LiNiSbO4 in #74
functional: hybrid DFT (HSE06)
calculated smallest valence-to-conduction band separation at the same k-point: 3.30 eV
mass density: 5.34 g cm⁻³
signed distance to the hull of all other phases (positive above): -8 meV per atom

Zn2BeO3 in Imm2
functional: hybrid DFT (HSE06)
calculated smallest valence-to-conduction band separation at the same k-point: 3.57 eV
mass density: 5.22 g cm⁻³
signed distance to the hull of all other phases (positive above): 76 meV per atom

Bi3InS6 in #160
functional: hybrid DFT (HSE06)
calculated smallest valence-to-conduction band separation at the same k-point: 1.46 eV
calculated SOC-corrected band gap: 0.82 eV

Ba3Zn3(TeO6)(PO4)2 in P321
functional: hybrid DFT (HSE06)
calculated smallest valence-to-conduction band separation at the same k-point: 5.08 eV
calculated SOC-corrected band gap: 5.00 eV

Ca3SnTe4 in #123
functional: hybrid DFT (HSE06)
calculated smallest valence-to-conduction band separation at the same k-point: 0.98 eV
calculated SOC-corrected band gap: 0.84 eV

CaZrGe2O7 in #5
functional: hybrid DFT (HSE06)
calculated smallest valence-to-conduction band separation at the same k-point: 6.00 eV

Si29C3 in #217, ISPIN = 1
functional: B3LYP
calculated smallest valence-to-conduction band separation at the same k-point: 1.48 eV
mass density: 2.40 g cm⁻³

rock-salt PbSe in #225
functional: hybrid DFT (HSE06)
calculated smallest valence-to-conduction band separation at the same k-point: 0.72 eV
experiment: smallest direct gap = 0.29 eV (rocksalt, 300 K)

CaZn2F6 in #162
functional: hybrid DFT (HSE06)
calculated smallest valence-to-conduction band separation at the same k-point: 7.59 eV

TiGeO4 in Cmmm
functional: hybrid DFT (HSE06)
calculated smallest valence-to-conduction band separation at the same k-point: 2.91 eV
calculated SOC-corrected band gap: 2.91 eV

Mg3Nb4O12F2 in #166
functional: hybrid DFT (HSE06)
calculated smallest valence-to-conduction band separation at the same k-point: 4.47 eV
calculated SOC-corrected band gap: 4.01 eV

Sr5Sn2N6 in #15
functional: hybrid DFT (HSE06)
calculated smallest valence-to-conduction band separation at the same k-point: 2.14 eV
calculated SOC-corrected band gap: 2.14 eV
mass density: 5.04 g cm⁻³
signed distance to the hull of all other phases (positive above): 125 meV per atom

protoenstatite (MgSiO3)
functional: hybrid DFT (HSE06)
calculated smallest valence-to-conduction band separation at the same k-point: 6.63 eV
experiment: MgSiO3 (enstatite, Pbca): band gap = 8.8 eV (300 K, normal-incidence specular reflectance)

8H-SiC in P63mc
functional: HSEsol
calculated smallest valence-to-conduction band separation at the same k-point: 3.80 eV
mass density: 3.27 g cm⁻³
signed distance to the hull of all other phases (positive above): -312 meV per atom
experiment: SiC (3C, F-43m): smallest direct gap = 6.0 eV (298 K); SiC (phase not stated): density = 3.217 g/cm³ (298 K)

ZnZrNb2O8 in #3
functional: hybrid DFT (HSE06)
calculated smallest valence-to-conduction band separation at the same k-point: 4.92 eV

InCrO3 in #148
functional: hybrid DFT (HSE06)
calculated smallest valence-to-conduction band separation at the same k-point: 3.89 eV